Computed values

Within DFT (LDA), neutral interstitial F (F(i)) in alpha-germanium (32-atom supercell, referenced to the pure elements) (remark: doubtful: it includes the strain energy of another functional's geometry) is found to have an E_f of -2.4 eV. Within DFT-PBEsol, a neutral vacant C site (VC) (next to 1 Hf and 5 Ti) in Ti4Hf2C3N3 (space group Cm, monoclinic) (36-atom supercell, referenced to the pure elements) is found to have an E_f of 0.8 eV. A neutral vacant Pt site (VPt) (next to 4 Cu and 8 Pt) in PtCu (space group P4/mmm, tetragonal) (platinum-rich, 24 atoms/cell) was studied in r2SCAN+rVV10 (remark: doubtful: it includes the strain energy of another functional's geometry), where its E_f equals 1.5 eV. Within DFT-r2SCAN, a neutral Sb antisite on the Al site (SbAl) (site 2 of 2) in ordered Ga0.2Al0.8Sb (space group Cm, monoclinic) (50-atom supercell, referenced to the pure elements) is found to have an E_f of 2.0 eV. Within DFT-r2SCAN, a neutral vacant N site (VN) (site 2 of 2) in boron nitride (space group P-6m2, hexagonal) (nitrogen-rich, 36 atoms/cell) (remark: doubtful: it includes the strain energy of another functional's geometry) is found to have an E_f of 8.4 eV. A neutral vacant Si site (VSi) (site 4 of 5) in SnSi5C6 (space group P3m1, trigonal) (48-atom supercell, referenced to the pure elements) was studied in DFT-PBEsol, where its E_f equals 7.4 eV. Within SevenNet-l3i5+D3(BJ) (machine-learned potential), a neutral P antisite on the As site (PAs) (next to 1 Al and 3 Ga) in ordered Ga0.2Al0.8P0.6As0.4 (space group Cm, monoclinic) (30-atom supercell, referenced to the pure elements) is found to have an E_f of -0.3 eV. Within DFT-PBE, a neutral La self-interstitial (La(i)) in A-type lanthanum(III) oxide (+2% biaxial (0001) strain, 30-atom supercell, O-rich conditions) is found to have an E_f of 13.1 eV. A neutral vacant Ge site (VGe) in TiCs2Ge3O9 (space group P6_3/m, hexagonal) (30-atom supercell, referenced to the pure elements) was studied in DFT-PBE, where its E_f equals 10.2 eV. A neutral vacant N site (VN) in ZrHfCN (space group P4/mmm, tetragonal) (32-atom supercell, referenced to the pure elements) was studied in DFT-PBE (remark: doubtful: it includes the strain energy of another functional's geometry), where its E_f equals 4.0 eV. Within WC, a neutral vacant Ge site (VGe) (site 2 of 2) in GeSi2N4 (space group Pm, monoclinic) (28-atom supercell, referenced to the pure elements) (remark: doubtful: it includes the strain energy of another functional's geometry) is found to have an E_f of 8.6 eV. A neutral vacant As site (VAs) in In2NAs (space group R3m, rhombohedral) (28-atom supercell, referenced to the pure elements) was studied in PET-OMAD-S (machine-learned potential), where its E_f equals -0.3 eV. A neutral Ti self-interstitial (Ti(i)) in ordered Zr0.5Ti0.5H (space group Pmmm, orthorhombic) (32-atom supercell, referenced to the pure elements) was studied in AM05 (remark: doubtful: it includes the strain energy of another functional's geometry), where its E_f equals 2.1 eV. Within DFT-r2SCAN, a neutral vacant F site (VF) (site 1 of 2) in HgCsF3 (space group P4/mmm, tetragonal) (referenced to the elemental phases, 30 atoms per supercell, biaxial ε_∥ = +2% in (001)) is found to have an E_f of 3.5 eV. A neutral vacant Ga site (VGa) (site 2 of 5) in AlGa5N6 (space group Cm, monoclinic) (36-atom supercell, referenced to the pure elements) was studied in DFT-PBE (remark: doubtful: it includes the strain energy of another functional's geometry), where its E_f equals 7.4 eV. A neutral vacant Pt site (VPt) in B20 PtAl (space group P2_13, cubic) (platinum-rich, 32 atoms/cell) was studied in DFT-r2SCAN, where its E_f equals 2.2 eV.